DFT results

In2AlGaP2As2 in #42 by MS2 → V/N 24.1 A^3/atom
InTiF4 in #215 by SevenNet-l3i5 (machine-learned potential) → V/N 30.7 A^3/atom
FeCoSeTe in #25 by rev-vdW-DF2 → V/N 19.6 A^3/atom
BaSrZr2O6 in #225 by rigid-ion Morse (force field) → V/N 14.6 A^3/atom